Computed values

Within DFT-LDA, cubic ZrSiO4 [F-43m, No. 216] ((110)-plane biaxial strain: -1.5%) is found to have a lowest optical phonon at the zone centre (negative if imaginary) of -72.81 cm⁻¹.